## MoSiC2 (R3m, no. 160)
LAK results
density of states within about 0.2 eV of the Fermi level: 0.346 states/eV per atom
mean Fermi velocity: 3.212 10⁵ m/s

## TiGe2 (I4/mmm, no. 139)
GGA-PBEsol results
density of states within about 0.2 eV of the Fermi level: 0.921 states/eV per atom
mean Fermi velocity: 4.234 10⁵ m/s

## MnV2S6 (C2/m, no. 12)
r²SCAN+D3(BJ) results
density of states within about 0.2 eV of the Fermi level: 0.241 states/eV per atom
spin polarisation near the Fermi level: 84.85 %
largest spin moment on one atom: 3.091 μB

## Mg2CoAg (P4/mmm, no. 123), on the lattice of Mg2PtAg
PBEsol+SOC results
density of states within about 0.2 eV of the Fermi level: 1.121 states/eV per atom
largest spin moment on one atom: 0.839 μB
largest orbital moment on one atom, in size: 0.091 μB

## HfMoGe2 (R-3m, no. 166)
r²SCAN results
density of states within about 0.2 eV of the Fermi level: 0.537 states/eV per atom
mean Fermi velocity: 3.169 10⁵ m/s
Drude plasma energy (mean over directions): 3.120 eV
Drude plasma energy (in the basal plane): 3.443 eV
Drude plasma energy (along c): 2.344 eV
resistivity times mean free path, ρλ (mean over directions): 19.68 10⁻¹⁶ Ω m²

## Ga5N4P (R3m, no. 160)
HSE results
density of states within about 0.2 eV of the Fermi level: 0.038 states/eV per atom

## LiO8 (C2, no. 5)
MS2 results
density of states within about 0.2 eV of the Fermi level: 0.291 states/eV per atom

## Ti2InB6 (R-3m, no. 166)
LDA results
density of states within about 0.2 eV of the Fermi level: 0.211 states/eV per atom